DFT results

| compound | case | theory | remark | result |
|---|---|---|---|---|
| W at the Σ9 (221)[1-10] symmetric tilt grain boundary in bcc Mo | substituting for Mo, 1.12 solute atoms per nm² | DFT (r2SCAN) | the solute's site lies off the boundary plane | nearest-neighbour W–Mo spacing (minimum) 2.72 Å; Bader charge of the W solute -0.14 e; solute-induced expansion normal to the boundary (relative to the clean boundary) 0.00 Å |
| vacuum-separated ZrO$_{2}$ (111) slab containing 5 cation planes and constructed from the non-centrosymmetric orthorhombic structure (space group Pca2_1) | c as the polar axis, uptake of 1 HF per surface in a 46 Å² cell | r²SCAN+rVV10 | not checked against measurements; includes the effect of the field from its faces' net charge; it may have no barrier to the lower form; only metastable | half the slab's total excess 2D stress perpendicular to the 7.17 Å lattice vector (tensile positive) 1.28 N/m; absolute in-plane excess shear stress per surface parallel to the 7.17 Å cell edge 0.16 N/m |
| fivefold-coordinated site on ScF$_{3}$(100) | reaction Sc* + PEt3(g) → Sc(PEt3)* at a top Sc atom (originally bonded to 5 F), A = 1.62 nm² per surface cell | HSE06-D3(BJ)//r²SCAN+rVV10 | not checked against measurements; includes a rearrangement of the surface | reaction energy of the ligand's uptake -1.91 eV |
| water-induced Si–O bond scission in aqueous Si(OSiH$_{3}$)F$_{2}$-OSiH$_{3}$ (a molecular model of SiO$_{2}$) | 6 additional explicit water molecules, pure water, associative mechanism | B3LYP-D4/C-PCM | this method missed its lab check | Gibbs free energy increase at 25 °C between the two points that define the ωB97M-V barrier 45.6 kJ/mol |